Calculated properties

PBEsol gives Fe4Co6AlGa in C2/m an atomic volume of 11.1 Å³ per atom.
LDA gives the (110) surface of ordered InP<sub>0.5</sub>Sb<sub>0.5</sub> in Amm2 (slab thickness = 6.4 Å) (remark: doubtful: it includes the strain energy of another functional's geometry) a surface energy γ of 0.51 J/m².
r²SCAN gives AgCuPt<sub>8</sub> in P4/m a formation enthalpy of -0.03 eV/atom.
BLYP gives a neutral O interstitial (O<sub>i</sub>) in SnGaMg<sub>14</sub> in P4/mmm (pure-element reservoirs, 32-atom supercell) (remark: doubtful: it includes the strain energy of another functional's geometry) an E<sub>form</sub> of -4.35 eV.
HSE06 gives ordered AlP<sub>0.6</sub>As<sub>0.4</sub> in C2 a computed largest gap near E<sub>F</sub> of 2.163 eV and a computed gap between the highest occupied and lowest unoccupied levels of 2.163 eV.
WC predicts that CdK<sub>2</sub>Cs<sub>2</sub>As<sub>2</sub> in R-3m has a hole conductivity effective mass (directional harmonic mean) of 1.205 m_e.
HSE06 predicts that the (10-10) surface of SnRhLa in P-62m (slab thickness = 12.8 Å) (remark: doubtful: it includes the strain energy of another functional's geometry) has a surface energy γ of 1.09 J/m².
optB86b-vdW gives a 2D form of ZrHf<sub>2</sub>S<sub>3</sub>Se<sub>3</sub> in P31m (1 layer thick) a computed minimum vertical band gap of 1.455 eV.
HSE06 predicts that a neutral Sb-site vacancy (V<sub>Sb</sub>) (site 3 of 5) in In<sub>7</sub>PAsSb<sub>5</sub> in P1 (pure-element reservoirs, 28-atom supercell) (remark: doubtful: it includes the strain energy of another functional's geometry) has an E<sub>form</sub> of 2.66 eV.
optB88-vdW predicts that the (001) surface of Ag<sub>6</sub>YMg<sub>5</sub> in P2/m (slab thickness = 7.1 Å) has a work function of 4.13 eV.
LDA gives the (11-20) surface of ZrYN<sub>2</sub> in R-3m (slab thickness = 13.2 Å) a N(E) within ~0.2 eV of E<sub>F</sub> of 0.277 states/eV per atom.
LDA predicts that the (101) surface of TaIr4Al5 in P4/mmm (8.7 Å film) has a computed band gap of 0.00 eV.